AlInGa2N2As2 (Pm), +3% biaxial strain in the (001) plane by r2SCAN meta-GGA => d_max from Ga to its first coordination shell 2.049 Å, out-of-plane strain normal to (001) -2.061 %
MgHfRhGa (F4̄3m) by DFT (PBEsol) => K0 130 GPa
Mg₄ZnO₅ (R3̄m) by AM05 => harmonic average of the effective mass of holes over crystal directions 1.153 m_e
MgCdGe₂P₄ (I4̄) by HSE06 hybrid DFT (remark: doubtful: it includes the strain energy of another functional's geometry) => formation enthalpy -0.3 eV/atom
Sr₄ZnAu (P4/mmm) by WC => V/N 34 Å³ per atom
Sr₂Ca₂Mg₂As₃P (Cm) by DFT (PBEsol) => isotropic aggregate VP 4.838 km/s, transverse wave speed cT in a polycrystalline solid 2.890 km/s, Debye temperature from elastic wave velocities 324.2 K
LaCu₄In (Cmmm) by DFT (PBEsol) => V/N 17 Å³ per atom
ZrVNi₂Ge₄ (P4mm) by DFT (PBEsol) => total magnetic moment per atom 0.1 μ_B/atom
PbSnSSe (P2/m), -1.5% strain along [100], no Poisson relaxation by r2SCAN+rVV10 => energy difference ΔE with respect to the unstrained lattice 1.781 meV/atom, uniaxial stress (tension positive) -1.451 GPa
K6H4IBr (C2/m) by PET-OMat-S (machine-learned potential) => K0 12 GPa
Zn₃Cu (I4/mmm), at the lattice parameters of Au₃Cu by DFT (PBEsol) (remark: without LO-TO splitting) => highest optical phonon frequency at Γ 125 1/cm
BaPtZnGa₂ (I4̄m2) by DFT (PBEsol) => minimum optical phonon frequency ω_min at the Γ point (imaginary modes negative) -29.18 1/cm